DFT results

At the r2SCAN level, an O atom (bonded to 1 In and 3 Zn; 3.09 Å from the defect) at an O vacancy holding two H (charge 0; as two H on metals; the missing O was bonded to 3 Zn; nearest metals Zn at 1.6 Å, Zn at 2.1 Å, Zn at 2.3 Å, Zn at 3.1 Å and In at 3.7 Å) in amorphous InGaZnO4 quenched at 270 K/ps (remark: such values missed their lab check; a learned potential made the glass) shows an oxygen-17 quadrupolar coupling C_Q of -1.23 MHz and a η (EFG) of 0.75.